Simulation summary

Task: estimate the r2SCAN+rVV10 on rev-vdW-DF2 geometries result for an ordered monolayer of the phosphonic acid C11H25O3P (R-PO(OH)2 → RPO3H* + ½ H2, R = undecyl) on pristine RuAl(110) (remark: not checked against measurements; r2SCAN+rVV10's magnetism here may be an artefact; a small difference, which magnifies errors).
Answer: grafting energy per additional molecule between grafting densities of 3.19 and 3.99 nm⁻² (negative = favourable) -2.8 eV

Task: estimate the HSE06 ΔSCF on r2SCAN geometries result for an O atom (neighbours Zn at 1.99 Å (which has 4 O), In at 2.13 Å (5 O), In at 2.14 Å (5 O), In at 2.15 Å (5 O); 2.81 Å from the defect) at an O vacancy (charge +2; the missing O was bonded to 3 In and 1 Zn; nearest metals In at 2.0 Å, Zn at 2.2 Å, In at 2.4 Å, In at 2.5 Å and In at 3.5 Å) in amorphous In-Zn-O with In:Zn = 1:1 (remark: not checked against measurements; a learned potential made the glass; without the cell's charged background, about 0.2 eV higher per unit of positive charge).
Answer: O 1s binding energy relative to the average for oxygen in the defect-free film 0.93 eV

Q: What does HSE06-D3(BJ)//r2SCAN+rVV10 give for the etch step (*Si)SiF3 + HCl(g) → *SiH + SiClF3(g) (HCl breaking the last Si-Si back bond; once the site has reacted with 2 HF) on Si(110), with one H on each top Si atom (1.25 nm² cell) (remark: r2SCAN+rVV10 missed its lab check on barriers; a lower path may exist; may include the relief of strain in an etched pit)?
A: The transition-state energy relative to the adsorbed products is 4.80 eV.

Task: estimate the TASK result for a Si dangling bond (backed by three Si, a centre of the Pb family) with B in place of the Si near the interface of Si4O5N2 layer on Si(001) (0.9 Å into the Si from interface 1) (remark: one site in one model; shallow levels aren't counted).
Answer: stable charge state q for E_F = E_V (Si) 0.00 e and q at E_F = E_CBM of Si -1 e

Q: What does r2SCAN+rVV10 give for a short-circuited Ru(0001)/Hf0.5Zr0.5O2(111)/Ru(0001) capacitor with a polar Pca2_1 film (6 cation planes thick, ordered alloy, hcp Ru strained to fit the film, abrupt single-domain model, polarization counted from cubic fluorite, with Ge in place of all the outermost cations at its top interface, polarized away from the top interface) (remark: not checked against measurements)?
A: The electric field in the film perpendicular to the interfaces (positive in the polarisation direction) is -3.0 MV/cm.

Q: What does r2SCAN+rVV10 give for zincblende ZnO with 2.08% of the anion sites occupied by S (stress-free, Zn48O47S cell) (remark: the same calculation in HSE06 missed its lab check)?
A: The calculated band-gap energy (counting any defect levels) is 1.1 eV.

Task: estimate the HSE06 on r2SCAN geometries result for an O atom (bonded to 4 In at 2.11 to 2.28 Å) in amorphous In-Ga-O with In:Ga = 3:1 (defect-free, quenched sample 6) (remark: such values missed their lab check; a learned potential made the glass).
Answer: oxygen-17 quadrupolar coupling C_Q -1.36 MHz

Task: estimate the DFT-PBEsol result for the band of the Ge-Si stretch of SiH3 bonded to Ge (one mode per cell) at the reacting site after the step SiH4(g) → SiH3* + H* (at the two atoms of one dimer (bare Ge and bare Ge)) on otherwise Cl-terminated Ge(001)-2×1 (2.6 nm² cell) (remark: not checked against measurements; the product may have lower forms).
Answer: integrated IR absorption intensity per cell, polarised along the surface normal 0.1 km/mol

Task: estimate the DFT-PBEsol result for the band of the O-H stretch of OH bonded to Si (one mode per cell) at the reacting site after the step O-HfI3* + H → O-HfI2* + HI (earlier: HfI4 binds at O-H and loses I as HI) on α-cristobalite SiO2(101) with a single-silanol density of 4.9 nm⁻² (1.6 nm² cell) (remark: such values missed their lab check in r2SCAN+rVV10; the product may have lower forms).
Answer: harmonic vibrational wavenumber ν̃ 3695 1/cm

Q: What does binary-encounter-Bethe (BEB) theory on G0W0 levels//ωB97X-D3(BJ) give for gaseous Ga(vinyl)3 (name: trivinylgallium) (remark: not checked against measurements)?
A: The total ionisation cross section σ_ion for 100 eV electrons is 18.3 Å², the total ionisation cross section σ_ion for 200 eV electrons is 14.6 Å², the total ionisation cross section σ_ion for 500 eV electrons is 8.75 Å² and the total ionisation cross section σ_ion for 1000 eV electrons is 5.40 Å².

Task: estimate the BEEF-vdW on rev-vdW-DF2 geometries result for an ordered monolayer of the carboxylic acid C7H6O2 (R-COOH → RCOO* + H*, R = phenyl, H* on a surface anion) on pristine RuO2(110) (3.4 molecules per nm², 2 per cell) (remark: not checked against measurements; r2SCAN+rVV10's magnetism here may be an artefact; without spin, though the layer may be magnetic).
Answer: per-molecule reaction energy ΔE_r (from the uncoated surface and gaseous reactant, ΔE_r < 0 favorable) -2.12 eV

Q: What does PBEsol on HSE06 geometries give for Mn_Hf in HfZrO4 in Pc (polar orthorhombic phase, Hf and Zr in alternate (001) planes, charge -1, spin 2, about C1 symmetry, nucleus: Hf with 7 O at 2.04 to 2.28 Å, 3.69 Å from the atom with the most spin, mean of 2 alike) (remark: hardly checked against measurements for such a metal; the isotropic part lacks core polarization)?
A: The isotropic hyperfine coupling constant of ¹⁷⁷Hf is 0.79 MHz and the ¹⁷⁷Hf anisotropic hyperfine parameter b (A∥ = a + 2b) is 0.14 MHz.

Task: estimate the DFT-r2SCAN result for a Ga atom (bonded to 4 O; 3.92 Å from the defect) at an O vacancy with one H 3.7 Å away (charge -1; as H on metal; the missing O was bonded to 2 Ga and 1 Zn; the metals nearest to the vacant site are Zn at 1.4 Å, In at 1.9 Å, Zn at 2.3 Å, Ga at 3.0 Å and Zn at 3.3 Å) in a-InGaZnO (In:Ga:Zn = 1:1:2) (remark: not checked against measurements; a learned potential made the glass; metals trap two of the electrons, and in HSE06 such forms are almost never as stable as charge +1; without the cell's charged background, about 0.2 eV higher per unit of positive charge; with the core hole its sign may differ).
Answer: Ga 1s binding energy shift in the initial-state approximation, relative to the Ga mean in the pristine film 0.15 eV and initial-state gallium 1s core-electron binding energy minus that of the same atom without the defect 0.01 eV

Task: estimate the RPBE-D3(0) on r2SCAN+rVV10 geometries result for one F atom on free-standing pristine monolayer 1H-MoS2 (remark: barely checked against measurements).
Answer: E_ads at the preferred site (vs. isolated atom, > 0 if bound) 1.44 eV and E_ads(½ F2) at the deepest site -0.46 eV

Task: estimate the DFT-r2SCAN result for As_Ga–H_i in GaAs (charge -1, C3v symmetry).
Answer: H-As bond distance at the defect in the 64-site cell with one k-point 1.570 Å and total spin magnetic moment 0 μB

Q: What does r2SCAN on HSE06 geometries give for B_Al–N_i in AlN (charge +1, spin 1, about Cs symmetry, nucleus: N with 1 N at 1.27 Å, 1 B at 1.62 Å and 1 Al at 2.02 Å, part of the defect and with the most spin) (remark: the ground state is unsure)?
A: The integrated spin magnetization in the atom's Voronoi volume is 0.821 electrons.

Q: What does LAK with a full core hole on r2SCAN geometries give for an O atom (neighbours Zn at 1.92 Å (which has 4 O), Zn at 1.93 Å (4 O), Zn at 1.95 Å (4 O), Zn at 1.99 Å (4 O)) in amorphous In-Zn-O with In:Zn = 2:1 (defect-free, quenched sample 3, 1 eV broadening, energy scale calibrated to ZnO's measured peak) (remark: such values missed their lab check; a learned potential made the glass)?
A: The onset energy of the oxygen K-edge NEXAFS spectrum at the 0.25 Mb level is 532.61 eV, the center of gravity of the O K-edge absorption from 528 to 548 eV is 538.59 eV and the photon energy hν of the single maximum in the O K-edge photoabsorption cross-section is 535.5 eV.

Q: What does DFT-PBEsol give for polar orthorhombic (Pca21) Hf0.5Zr0.5O2 with Al on 6.25% of the cation sites and W on 3.12% of the cation sites (stress-free, one quasi-random Zr15Hf14Al2WO64 cell, uniform polarization reversal with the polar and spacer layers swapping roles) (remark: not checked against measurements)?
A: The energy difference between the reversed and initial states at fixed dopant positions is 9.5 meV per formula unit and the switched charge density along c divided by two (P_s) is 45.6 μC cm⁻².

Q: What does PBE0-D3(BJ)//ωB97X-D3(BJ) give for e⁻ + GaH2(hmds) → GaH2 + hmds⁻ (gas-phase DEA) (hmds: bis(trimethylsilyl)amido) (remark: not checked against measurements)?
A: The thermodynamic threshold energy at 0 K is 1.53 eV.

Task: estimate the HISS result for silicon dangling bond with two Si neighbors and one O neighbor, near the interface between Si(001) and HfSiO4 (0.6 Å into the Si from interface 2, the lower (001) face of Si against HfSiO4, total charge 0, reaction: Si-H + HF → Si-F + H2) (remark: one path at one site in one model; an end point may not be fully relaxed; more than one step, with one saddle converged; the path dips below its start; HSE06 and r2SCAN have different tops; not checked against measurements).
Answer: activation energy of the forward reaction 1.03 eV

Q: What does DFT-PBEsol give for the band of the Mo-O stretch of O bonded to Mo (one mode per cell) at the reacting site after the step O-H* + O-MoO2Cl* → (O)2MoO2* + HCl (earlier: MoO2Cl2 binds at O-H and loses Cl as HCl) on hydroxyl-terminated monoclinic HfO2(-111) with 2.3 terminal and 2.3 bridged OH per nm² (1.3 nm² cell) (remark: not checked against measurements; other bonds also changed, which the equation doesn't show; the product may have lower forms)?
A: The integrated IR absorption intensity per cell, polarised along the surface normal is 130 km/mol.

Q: What does r2SCAN with a full core hole give for an O atom (neighbours Ga at 1.87 Å (which has 6 O), In at 2.08 Å (6 O), In at 2.12 Å (5 O); 3.84 Å from the defect) at an O vacancy (charge +2; the missing O was bonded to 2 In and 2 Zn; nearest metals In at 1.8 Å, Zn at 2.0 Å, Zn at 2.3 Å, In at 3.0 Å and Ga at 3.3 Å) in a-InGaZnO (In:Ga:Zn = 2:3:1) (1 eV broadening, energy scale calibrated to ZnO's measured peak) (remark: such values missed their lab check; a learned potential made the glass)?
A: The onset energy of the oxygen K-edge NEXAFS spectrum at the 0.25 Mb level is 531.69 eV, the center of gravity of the O K-edge absorption from 528 to 548 eV is 538.70 eV, the O K-edge XAS peak position (1st of 3 peaks) is 533.1 eV, the O K-edge photoabsorption peak location (no. 2 of 3) is 539.4 eV and the O K-edge absorption peak energy (3rd of 3 peaks) is 546.4 eV.

Q: What does r2SCAN+rVV10 give for one tin atom adsorbed on a 1T-phase PtS2 monolayer (remark: may depend on the cell and k-mesh)?
A: The d_TS(ad–S), shortest, lowest-barrier hop is 2.63 Å, the saddle-point height over the outermost atom of the clean surface, lowest-energy hopping path is 1.84 Å, the QTAIM (Bader) charge at the saddle point of the lowest-barrier hop is 0.90 e and the magnitude of the adatom's Hirshfeld spin moment at the transition state of the lowest-barrier hop is 0.25 μB.

Task: estimate the r2SCAN ΔSCF result for B_Si–C_Si in 4H-SiC in P63mc (4H polytype, charge +1, on the Si site with 4 C at 1.88 to 1.89 Å, atom: B with 3 C at 1.63 Å, part of the defect) (remark: such values missed their lab check, which had only other elements).
Answer: B 1s BE shift referenced to the boron-on-silicon defect with charge -1 1.15 eV, initial-state contribution to the B 1s core-level shift relative to substitutional B on the Si site in charge state -1 1.12 eV and final-state contribution to the B 1s core-level shift relative to B on the Si site in charge state -1 0.03 eV

Task: estimate the r2SCAN+rVV10 with HSE06 band edges + a polaron self-interaction correction result for K_Cd in wurtzite CdSe in P63mc (remark: such peaks were too low in GaN; this method missed its lab check on levels).
Answer: PL peak position for radiative electron capture by the 0 charge state 0.79 eV

Task: estimate the transition-state theory on PBEsol result for a single Mg adatom at a B step (with a triangular microfacet) of Ti(0001) (remark: the same calculation in r2SCAN+rVV10 missed its lab check on barriers; the program warned about an electronic state).
Answer: jump rate per path over the step edge to the lower terrace at 25 °C 0.029 s⁻¹, jump rate per path over the step edge to the lower terrace at 100 °C 19 s⁻¹, jump rate per path over the step edge to the lower terrace at 250 °C 30000 s⁻¹ and jump rate per path over the step edge to the lower terrace at 400 °C 1.8e+06 s⁻¹

Q: What does DFT-r2SCAN give for a Ga atom (bonded to 4 O; 3.98 Å from the defect) at an O vacancy (charge +2; the missing O was bonded to 2 Ga and 2 Zn; nearest metals Zn at 2.1 Å, Ga at 2.5 Å, Zn at 2.5 Å, Ga at 3.3 Å and Ga at 3.3 Å) in a-InGaZnO (In:Ga:Zn = 1:3:6) (remark: not checked against measurements; a learned potential made the glass; includes a lasting rearrangement of the glass; without the cell's charged background, about 0.2 eV higher per unit of positive charge; with the core hole its sign may differ)?
A: The Ga 1s binding energy shift in the initial-state approximation, relative to the Ga mean in the pristine film is -0.42 eV and the initial-state gallium 1s core-electron binding energy minus that of the same atom without the defect is -0.03 eV.

Q: What does DFT-r2SCAN give for diffusion of the pair of substitutional Si and a vacancy on Ni sites along the Σ5 (210)[001] symmetric tilt grain boundary in CsCl-type NiAl (remark: not checked against measurements; the defect's lowest form includes an antisite, and might come apart; a path might leave an antisite behind; a lower path may exist)?
A: The E_m along [001] is 1.48 eV, the E_m along [1-20] is 2.69 eV, the minimum migration barrier over directions, relative to the bulk value is -1.02 eV and the migration barrier in the easiest direction minus the bulk's, plus the segregation energy is -2.46 eV.

Task: estimate the DFT-r2SCAN result for interstitial H at the P core of the 30° Shockley partial in InP in F-43m (Burgers vector 1/6⟨112⟩, line along ⟨110⟩, glide plane (111), core structure: glide set, with its core atoms paired along the line, one defect per 16.7 Å of line).
Answer: distance between hydrogen and its closest atom in the bulk, charge +1 1.42 Å and net charge on the hydrogen atom from Löwdin population analysis, for the bulk defect with total charge +1 -0.02 e

Q: What does r2SCAN-D4//ωB97X-D3(BJ) give for the protonolysis reaction TiCl4(g) + HBr(g) → TiBrCl3(g) + HCl(g) (remark: the same calculation in ωB97M-V missed its lab check on activation energies)?
A: The enthalpy of the singlet transition state relative to the separated reactants at 298 K is 38.8 kJ mol⁻¹.

Task: estimate the harmonic transition-state theory on optB88-vdW//rev-vdW-DF2 result for the decomposition of SiH3Cl* into SiH2Cl* and H* over Si-terminated C54 TiSi2(111) with CH3 preadsorbed at 10.3 × 10¹⁴ cm⁻² (1.36 nm² cell) (remark: the same calculation in rev-vdW-DF2 missed its lab check on clean surfaces' barriers; the surface itself rearranges; the layer rearranges into a lower form than its reference; the layer has a lower arrangement that the search missed; counts from the reactant's rearranged layer; the top may be too high, as its layer is in a higher form than the reactant's; may include a further rebuilding of the surface; the barrier may be too low, as DFT didn't follow the whole path).
Answer: log10 of the forward rate constant in s⁻¹ at 200 °C -12.4, log10 of the forward rate constant in s⁻¹ at 300 °C -8.4 and log10 of the forward rate constant in s⁻¹ at 400 °C -5.6

Task: estimate the DFT-HSE06 result for N_O–Zr_La in hexagonal La2O3 in P-3m1 (in its lowest form at each charge) (remark: not checked against measurements).
Answer: algebraically smallest eigenvalue of P_ij, the elastic dipole tensor, in the 0 charge state (positive if the crystal expands) -4.0 eV, median of the three elastic dipole tensor eigenvalues for the defect with charge 0 (positive when the crystal tends to expand) -4.0 eV and highest principal component of the elastic dipole tensor, P_max (charge state 0, positive for expansion of the host) -0.5 eV